Simulation summary

crystal & symmetry & case & functional & result \\
\hline
silver copper tantalum selenide AgCu$_2$TaSe$_4$ & P-42m, no. 111 & - & r2SCAN with spin–orbit coupling & undoped conductivity σ along lattice vector a divided by scattering time τ at 900 K 0.00026 ×10¹⁸ per Ω m s; undoped conductivity σ along lattice vector c divided by scattering time τ at 900 K 0.00031 ×10¹⁸ per Ω m s \\
zinc tin fluoride ZnSnF$_4$ & P-1, no. 2 & hole carriers & HSE06 with spin–orbit coupling & Seebeck coefficient at 600 K and a carrier concentration of 1e+18 cm⁻³ 687 uV/K; Seebeck coefficient at 600 K and a carrier concentration of 1e+19 cm⁻³ 488 uV/K; Seebeck coefficient at 600 K and a carrier concentration of 1e+20 cm⁻³ 291 uV/K; Seebeck coefficient at 600 K and a carrier concentration of 1e+21 cm⁻³ 103 uV/K \\
Ti3AuC & Pm-3m & - & r2SCAN meta-GGA & temperature coefficient of resistivity at room temperature 0.41 % per K; electrical resistivity at 77 K 3.2 μΩ cm; lowest 8 nm nanowire resistivity among the three axes at room temperature 39 μΩ cm; 300 K current-weighted mean free path of conduction electrons 9.4 nm; Drude momentum relaxation time at room temperature 22 fs; Wiedemann–Franz electronic thermal conductivity at room temperature 26 W/m·K \\
tantalum sulfide Ta$_5$S$_8$ & P6$_3$/mmc, no. 194 & - & r2SCAN meta-GGA & mean on-site interatomic force constant (IFC) for Ta 294 N/m; mean on-site interatomic force constant (IFC) for S 193 N/m \\